reaction of adsorbed NH$_3$ with adsorbed O to give adsorbed NH$_2$ and adsorbed OH on Ni-terminated δ-Ni$_2$Si(100), indexed with b < a < c
functional: harmonic transition-state theory on optB88-vdW//rev-vdW-DF2
remark: the same calculation in rev-vdW-DF2 missed its lab check on barriers
log10 of the forward reaction rate per site in s⁻¹ at unit coverages and 200 °C: 5.6
log10 of the forward reaction rate per site in s⁻¹ at unit coverages and 300 °C: 6.6
log10 of the forward reaction rate per site in s⁻¹ at unit coverages and 400 °C: 7.3
log10(k$_{rev}$/s⁻¹) at 300 °C, per site at unit coverages: 8.3

AlBr$_3$_ads → AlBr$_2$_ads + Br_ads on aluminum-terminated Al$_3$Ta(110)
functional: harmonic transition-state theory on optB88-vdW//rev-vdW-DF2
remark: the same calculation in rev-vdW-DF2 missed its lab check on barriers
log10 of the rate constant of the forward reaction in s⁻¹ at 200 °C: 8.8
log10 of the rate constant of the forward reaction in s⁻¹ at 300 °C: 9.4
log10 of the rate constant of the forward reaction in s⁻¹ at 400 °C: 9.9
log10(k$_{rev}$/s⁻¹) at 300 °C, per site at unit coverages: 11.7
log₁₀ of the surface reaction probability per collision from the gas phase at 300 °C: 0.0

surface dissociation of OH* to H* + O* on Rh(111) precovered by oxygen (11.9 atoms nm⁻²), slab area 1.01 × 10⁻¹⁴ cm² per cell
functional: harmonic transition-state theory on r²SCAN+rVV10//rev-vdW-DF2
remark: the same calculation in rev-vdW-DF2 missed its lab check on clean surfaces' barriers; the slab's lower magnetic state isn't used
log10 of the rate constant of the forward reaction in s⁻¹ at 200 °C: -1.0
log10 of the rate constant of the forward reaction in s⁻¹ at 300 °C: 1.4
log10 of the rate constant of the forward reaction in s⁻¹ at 400 °C: 3.2
log10(k$_{rev}$/s⁻¹) at 300 °C, per site at unit coverages: 4.8

elementary step CH$_3$NCH* + O* → CH$_3$NC* + OH* on Cu(111)
functional: harmonic transition-state theory on r²SCAN+rVV10//rev-vdW-DF2
remark: the same calculation in rev-vdW-DF2 missed its lab check on barriers
log10 of the forward reaction rate per site in s⁻¹ at unit coverages and 200 °C: 5.9
log10 of the forward reaction rate per site in s⁻¹ at unit coverages and 300 °C: 7.3
log10 of the forward reaction rate per site in s⁻¹ at unit coverages and 400 °C: 8.2
log10(k$_{rev}$/s⁻¹) at 300 °C, per site at unit coverages: 1.5

SiCl(CH3)2* fragmentation step giving SiClCH3* + CH3* on an Co(0001) slab
functional: harmonic transition-state theory on RPBE//rev-vdW-DF2
log10 of the rate constant of the forward reaction in s⁻¹ at 200 °C: 4.6
log10 of the rate constant of the forward reaction in s⁻¹ at 300 °C: 5.9
log10 of the rate constant of the forward reaction in s⁻¹ at 400 °C: 6.8
log10(k$_{rev}$/s⁻¹) at 300 °C, per site at unit coverages: 7.2

surface reaction Mo(CH$_2$CHCHCH$_2$)(CH$_2$CHCHCH)_ads → Mo(CH$_2$CHCHCH$_2$)_ads + CH$_2$CHCHCH_ads over Mo(110)
functional: harmonic transition-state theory on r²SCAN+rVV10//rev-vdW-DF2
remark: the same calculation in rev-vdW-DF2 missed its lab check on barriers
log10 of the rate constant of the forward reaction in s⁻¹ at 200 °C: 3.7
log10 of the rate constant of the forward reaction in s⁻¹ at 300 °C: 5.2
log10 of the rate constant of the forward reaction in s⁻¹ at 400 °C: 6.2
log10(k$_{rev}$/s⁻¹) at 300 °C, per site at unit coverages: 3.6

the reaction SiH3F* → SiH2F* + H* on Si-terminated Mo3Si(110)
functional: harmonic transition-state theory on RPBE//rev-vdW-DF2
remark: no saddle was found on the path
log10 of the rate constant of the forward reaction in s⁻¹ at 200 °C: 9.4
log10 of the rate constant of the forward reaction in s⁻¹ at 300 °C: 10.1
log10 of the rate constant of the forward reaction in s⁻¹ at 400 °C: 10.6
log₁₀ of the surface reaction probability per collision from the gas phase at 300 °C: 0.0

reaction SiFI(a) → SiI(a) + F(a) on PtSi(011), Si termination, b < a < c axis convention
functional: harmonic transition-state theory on RPBE//rev-vdW-DF2
log10 of the rate constant of the forward reaction in s⁻¹ at 200 °C: 4.9
log10 of the rate constant of the forward reaction in s⁻¹ at 300 °C: 6.2
log10 of the rate constant of the forward reaction in s⁻¹ at 400 °C: 7.1
log10(k$_{rev}$/s⁻¹) at 300 °C, per site at unit coverages: 1.7

reaction Ta(cyclo[CCHCHCHCH])* → Ta* + cyclo[CCHCHCHCH]* on N-terminated ε-TaN(10-11)
functional: harmonic transition-state theory on rev-vdW-DF2
remark: this method missed its lab check on barriers; a much lower path may exist
log10 of the rate constant of the forward reaction in s⁻¹ at 200 °C: -12.8
log10 of the rate constant of the forward reaction in s⁻¹ at 300 °C: -8.2
log10 of the rate constant of the forward reaction in s⁻¹ at 400 °C: -4.9
log10(k$_{rev}$/s⁻¹) at 300 °C, per site at unit coverages: 0.7

loss of one H atom from adsorbed SiHF$_3$ to the surface, forming SiF$_3$* and H*, on Si-terminated MoSi$_2$(112) in the tetragonal phase
functional: harmonic transition-state theory on rev-vdW-DF2
remark: this method missed its lab check on barriers
log10 of the rate constant of the forward reaction in s⁻¹ at 200 °C: 5.1
log10 of the rate constant of the forward reaction in s⁻¹ at 300 °C: 6.2
log10 of the rate constant of the forward reaction in s⁻¹ at 400 °C: 7.0
log10(k$_{rev}$/s⁻¹) at 300 °C, per site at unit coverages: -1.7
log₁₀ of the surface reaction probability per collision from the gas phase at 300 °C: -7.1

reaction Al(Me-amd)(CH3)2* → Al(Me-amd)(CH3)* + CH3* on Ru(10-11), Me-amd: N,N'-dimethylacetamidinate
functional: harmonic transition-state theory on optB88-vdW//rev-vdW-DF2
remark: the same calculation in rev-vdW-DF2 missed its lab check on barriers; the saddle is mainly another motion than the bond's breaking
log10 of the rate constant of the forward reaction in s⁻¹ at 200 °C: 12.0
log10 of the rate constant of the forward reaction in s⁻¹ at 300 °C: 12.1
log10 of the rate constant of the forward reaction in s⁻¹ at 400 °C: 12.1
log10(k$_{rev}$/s⁻¹) at 300 °C, per site at unit coverages: 4.1
log₁₀ of the surface reaction probability per collision from the gas phase at 300 °C: 0.0

the reaction Ti(C2H5)F3* → Ti(C2H4)F3* + H* on Al-terminated Al3Ti(110)
functional: harmonic transition-state theory on r²SCAN+rVV10//rev-vdW-DF2
remark: the same calculation in rev-vdW-DF2 missed its lab check on barriers; the barrier may be too low, as DFT didn't follow the whole path
log10 of the rate constant of the forward reaction in s⁻¹ at 200 °C: 6.0
log10 of the rate constant of the forward reaction in s⁻¹ at 300 °C: 7.2
log10 of the rate constant of the forward reaction in s⁻¹ at 400 °C: 8.1
log10(k$_{rev}$/s⁻¹) at 300 °C, per site at unit coverages: 10.6

reaction Co(CH$_3$)Cl* + H* → CoCl* + CH$_4$* on the Al/Co-terminated CoAl(110) surface
functional: harmonic transition-state theory on optB88-vdW//rev-vdW-DF2
remark: the same calculation in rev-vdW-DF2 missed its lab check on barriers; the saddle is only one stage's, and another may be higher; DFT didn't follow the whole path
log10 of the forward reaction rate per site in s⁻¹ at unit coverages and 200 °C: 7.4
log10 of the forward reaction rate per site in s⁻¹ at unit coverages and 300 °C: 8.6
log10 of the forward reaction rate per site in s⁻¹ at unit coverages and 400 °C: 9.4

fragmentation of adsorbed RuCl2(CO)2 into RuCl2(CO) and CO adspecies on Al-terminated RuAl(100)
functional: harmonic transition-state theory on RPBE//rev-vdW-DF2
log10 of the rate constant of the forward reaction in s⁻¹ at 200 °C: 1.8
log10 of the rate constant of the forward reaction in s⁻¹ at 300 °C: 4.0
log10 of the rate constant of the forward reaction in s⁻¹ at 400 °C: 5.5
log10(k$_{rev}$/s⁻¹) at 300 °C, per site at unit coverages: 7.4

reaction Ti(CH3CH(CH3)O)3* → Ti(CH3CH(CH3)O)2* + CH3CH(CH3)O* on Al-terminated γ-TiAl(110)
functional: harmonic transition-state theory on r²SCAN+rVV10//rev-vdW-DF2
remark: the same calculation in rev-vdW-DF2 missed its lab check on barriers; the energy of spin polarization is rev-vdW-DF2's; the program warned about an electronic state; the slab's lower magnetic state isn't used
log10 of the rate constant of the forward reaction in s⁻¹ at 200 °C: 1.0
log10 of the rate constant of the forward reaction in s⁻¹ at 300 °C: 3.0
log10 of the rate constant of the forward reaction in s⁻¹ at 400 °C: 4.3
log10(k$_{rev}$/s⁻¹) at 300 °C, per site at unit coverages: 7.7

Mo(NH$_2$)F$_3$* + H* → Mo(NH$_2$)F$_2$* + HF* on the Mo/N-terminated β-Mo$_2$N(001) surface
functional: harmonic transition-state theory on r²SCAN+rVV10//rev-vdW-DF2
remark: the same calculation in rev-vdW-DF2 missed its lab check on barriers; may include the slab's own magnetism
log10 of the forward reaction rate per site in s⁻¹ at unit coverages and 200 °C: -12.9
log10 of the forward reaction rate per site in s⁻¹ at unit coverages and 300 °C: -8.3
log10 of the forward reaction rate per site in s⁻¹ at unit coverages and 400 °C: -5.0

surface reaction CH$_3$CH$_2$CH$_2$C_ads → CH$_3$CH$_2$CHC_ads + H_ads on single-crystal Ni(111)
functional: harmonic transition-state theory on RPBE//rev-vdW-DF2
log10 of the rate constant of the forward reaction in s⁻¹ at 200 °C: 4.1
log10 of the rate constant of the forward reaction in s⁻¹ at 300 °C: 5.7
log10 of the rate constant of the forward reaction in s⁻¹ at 400 °C: 6.8
log10(k$_{rev}$/s⁻¹) at 300 °C, per site at unit coverages: 7.0

CH$_3$C* → CH$_3$* + C* on the Si-terminated C49-TiSi$_2$(021) surface (a < c < b)
functional: harmonic transition-state theory on optB88-vdW//rev-vdW-DF2
remark: the same calculation in rev-vdW-DF2 missed its lab check on barriers
log10 of the rate constant of the forward reaction in s⁻¹ at 200 °C: -1.6
log10 of the rate constant of the forward reaction in s⁻¹ at 300 °C: 1.0
log10 of the rate constant of the forward reaction in s⁻¹ at 400 °C: 2.7
log10(k$_{rev}$/s⁻¹) at 300 °C, per site at unit coverages: -2.8

surface reaction COOH_ads → CO$_2$_ads + H_ads on single-crystal Ir(211)
functional: harmonic transition-state theory on rev-vdW-DF2
remark: this method missed its lab check on barriers
log10 of the rate constant of the forward reaction in s⁻¹ at 200 °C: 4.4
log10 of the rate constant of the forward reaction in s⁻¹ at 300 °C: 5.9
log10 of the rate constant of the forward reaction in s⁻¹ at 400 °C: 7.1
log10(k$_{rev}$/s⁻¹) at 300 °C, per site at unit coverages: 4.1

elementary step CH$_3$CCCCH$_3$* → CH$_3$CCCCH$_2$* + H* at the Al/Rh-terminated (110) surface of RhAl
functional: harmonic transition-state theory on rev-vdW-DF2
remark: this method missed its lab check on barriers
log10 of the rate constant of the forward reaction in s⁻¹ at 200 °C: 6.1
log10 of the rate constant of the forward reaction in s⁻¹ at 300 °C: 7.3
log10 of the rate constant of the forward reaction in s⁻¹ at 400 °C: 8.1
log10(k$_{rev}$/s⁻¹) at 300 °C, per site at unit coverages: 5.3

surface reaction AlH$_3$(ads) + CuCl(ads) → AlH$_3$Cl(ads) + Cu(ads) on Al-terminated θ-CuAl$_2$(001)
functional: harmonic transition-state theory on optB88-vdW//rev-vdW-DF2
remark: the same calculation in rev-vdW-DF2 missed its lab check on barriers; the saddle is only one stage's, and another may be higher; DFT didn't follow the whole path
log10 of the forward reaction rate per site in s⁻¹ at unit coverages and 200 °C: 8.7
log10 of the forward reaction rate per site in s⁻¹ at unit coverages and 300 °C: 9.5
log10 of the forward reaction rate per site in s⁻¹ at unit coverages and 400 °C: 10.1

breakdown of Al(C$_2$H$_5$)$_3$Cl already adsorbed on Al/Sc-terminated Al$_3$Sc(111) into Al(C$_2$H$_5$)$_2$Cl* and C$_2$H$_5$*
functional: harmonic transition-state theory on optB88-vdW//rev-vdW-DF2
remark: the same calculation in rev-vdW-DF2 missed its lab check on barriers
log10 of the rate constant of the forward reaction in s⁻¹ at 200 °C: 7.5
log10 of the rate constant of the forward reaction in s⁻¹ at 300 °C: 8.4
log10 of the rate constant of the forward reaction in s⁻¹ at 400 °C: 9.0
log10(k$_{rev}$/s⁻¹) at 300 °C, per site at unit coverages: 3.5

reaction Co(CH2CHCH2)* → Co* + CH2CHCH2* on Co/Si-terminated CoSi(100) precovered with 15.4 Si per nm², slab area 1.17 × 10⁻¹⁴ cm² per cell
functional: harmonic transition-state theory on rev-vdW-DF2
remark: this method missed its lab check on clean surfaces' barriers; the surface itself rearranges; the layer rearranges into a higher form than its reference, and a lower one may exist
log10 of the rate constant of the forward reaction in s⁻¹ at 200 °C: 3.6
log10 of the rate constant of the forward reaction in s⁻¹ at 300 °C: 5.3
log10 of the rate constant of the forward reaction in s⁻¹ at 400 °C: 6.5
log10(k$_{rev}$/s⁻¹) at 300 °C, per site at unit coverages: -4.5

elementary step cyclo[CH(SiI$_2$)CHCHCHCH]_ads → Cp_ads + SiI$_2$_ads at the silicon-terminated NbSi$_2$(10-12) surface
functional: harmonic transition-state theory on RPBE//rev-vdW-DF2
remark: a bond is so stretched that an adsorbate may be little more than its pieces; further bonds break past the saddle
log10 of the rate constant of the forward reaction in s⁻¹ at 200 °C: 4.9
log10 of the rate constant of the forward reaction in s⁻¹ at 300 °C: 6.5
log10 of the rate constant of the forward reaction in s⁻¹ at 400 °C: 7.6